The bound Br–vacancy pair, with the vacancy on the Os site, in OsAl in Pm-3m (Br with 8 Al and 6 Os neighbors) was studied in r2SCAN meta-GGA (remark: rough, from a coarse k-mesh), where its Ω_rel equals 8.9 Å^3. An In atom (with a share of the trapped electrons; neighbours O at 2.07, 2.24, 2.25 and 2.36 Å; nearest metal Zn at 2.56 Å; 3.49 Å from the defect) at interstitial H (charge -1; as a hydroxyl; nearest metals Zn at 2.6 Å, In at 2.9 Å, In at 2.9 Å, Ga at 3.0 Å and In at 3.1 Å) in amorphous In-Ga-Zn-O (In:Ga:Zn = 3:1:1) was studied in r2SCAN meta-GGA (remark: such values missed their lab check, which had only other elements; a learned potential made the glass; it may ionize in a larger cell; metals trap two of the electrons, and in HSE06 such forms are almost never as stable as charge +1), where its C_Q(¹¹⁵In) equals -400 MHz and its electric field gradient asymmetry parameter equals 0.47.